Calculated properties

RPBE ΔSCF on r²SCAN+rVV10 geometries gives a surface Ni atom (bonded to H and 5 Si, and to Si of the adsorbate; 0.2 Å above the adsorbate-free surface's top heavy atom) beside intact adsorbed SiH3(NMe2) on bare NiSi (010) substrate (Pnma axes, b < a, c) (coverage 0.89 × 10¹⁴ cm⁻²) (remark: its lab check passed, but had no case like this; the thin slab distorts; the surface is metastable, as it has a lower form) a core-level Ni 2p3/2 binding-energy shift (relative to the substrate's own line) of -0.42 eV.